First-principles data

- PbHg2ZnS4 (space group Pmm2): HSE06 theoretical energy gap 1.34 eV
- A15 Nb3Ge (space group Pm-3n), -1.5% uniaxial strain along [110]: PBEsol (remark: doubtful) strain energy E_s -0.381 meV atom⁻¹
- Mg2C3 (magnesium sesquicarbide) (space group C2/m), (100) biaxial strain, ε = +1.5%: PET-MAD-S 1.6 (machine-learned potential) (remark: without LO-TO splitting) highest optical phonon frequency at Γ 1743 cm^-1
- HgPb2ZnTe4 (space group C2/m): HSE06 heat of formation -0.29 eV atom⁻¹
- NbV2Mn3Al6 (space group Imm2): SCAN+rVV10 heat of formation -0.22 eV atom⁻¹
- AlSiCN (space group P3m1): HSE12s theoretical E_g (direct) 5.492 eV
- CaIn3Al (space group I4mm), pressurized to 2 GPa: r2SCAN average volume per atom 25.2 Å³ per atom
- Ta2NbSe6H3 (space group Cm): SevenNet-0+D3(BJ) (machine-learned potential) B_0 73 GPa
- CoAl5 (space group I4/mcm): r2SCAN+rVV10 average volume per atom 15.2 Å³ per atom
- stannite CuMn2InSe4, (001) biaxial strain, ε = -0.75%: LDA net magnetic moment μ 0.00 μ_B/atom
- Ni4N (tetranickel nitride) (space group Pm-3m): r2SCAN unit cell dimension a 3.691 Å, density 8.216 g/cm^3, mean nearest-neighbour distance 1.998 Å, distance from nickel to the closest atom in its first coordination shell 1.845 Å, longest Ni bond length in the first coordination shell 2.610 Å; vs experiment: a = 3.72 Å (cubic, Fe4N type)
- β-ZrSi (space group Cmcm), +3% biaxial strain in the (010) plane: r2SCAN minimum optical phonon frequency ω_min at the Γ point (imaginary modes negative) 136.4 cm^-1